Calculated properties

cubic Al (space group Fm-3m), cleavage fracture on a (111) plane decorated with Nb_Al substitutional defects, 3.63 Nb per nm² or 1 per 4 primitive cells of the plane, neutral cell, cut between atomic planes 2.30 Å apart by PBEsol on rescaled r2SCAN geometries (remark: not checked against measurements) => change in unrelaxed cleavage energy per Nb atom with respect to the pristine crystal 0.68 eV, rigid-block cohesive strength estimated at the separation of maximum traction in r2SCAN 14.9 GPa, estimated change in peak cohesive stress (σ_max − σ_max,pure)/σ_max,pure at the r2SCAN peak-traction opening 22.9 %
cubic Cu (space group Fm-3m), cleavage fracture on a (111) plane decorated with Nb_Cu substitutional defects, 4.52 Nb per nm² or 1 per 4 primitive cells of the plane, neutral cell, cut between atomic planes 2.06 Å apart by r2SCAN+rVV10 on r2SCAN geometries (remark: not checked against measurements) => change in unrelaxed cleavage energy per Nb atom with respect to the pristine crystal -0.04 eV, rigid-block cohesive strength estimated at the separation of maximum traction in r2SCAN 23.8 GPa, estimated change in peak cohesive stress (σ_max − σ_max,pure)/σ_max,pure at the r2SCAN peak-traction opening -1.0 %
hexagonal Co (space group P63/mmc), cleavage fracture on a (0001) plane decorated with Nb_Co substitutional defects, 4.78 Nb per nm² or 1 per 4 primitive cells of the plane, neutral cell, cut between atomic planes 1.98 Å apart by RPBE on rescaled PBEsol geometries (remark: not checked against measurements) => change in unrelaxed cleavage energy per Nb atom with respect to the pristine crystal 0.03 eV, σ_max of the rigid traction–separation curve (estimated at the PBEsol peak position) 28.0 GPa, peak traction change Δσ_max/σ_max,0 relative to the pure crystal (estimated at the PBEsol peak opening) -3.2 %